When the gas-phase reaction SbH2I → SbH2 + I is calculated with ωB97M-V//PBE0-D3(BJ), the reaction enthalpy for bond cleavage at 298 K is 194.7 kJ mol⁻¹, the Gibbs free energy of reaction at 298 K and 1 bar is 160 kJ mol⁻¹, the Gibbs free energy of reaction at 500 K and 1 bar is 136 kJ mol⁻¹ and the Gibbs free energy of reaction at 700 K and 1 bar is 113 kJ mol⁻¹.

When the gas-phase reaction Sc(tBu)Cl2 → ScCl2 + tBu is calculated with ωB97M-V//PBE0-D3(BJ) (remark: not checked against measurements), the reaction enthalpy for bond cleavage at 298 K is 245.5 kJ mol⁻¹, the Gibbs free energy of reaction at 298 K and 1 bar is 193 kJ mol⁻¹, the Gibbs free energy of reaction at 500 K and 1 bar is 155 kJ mol⁻¹ and the Gibbs free energy of reaction at 700 K and 1 bar is 118 kJ mol⁻¹.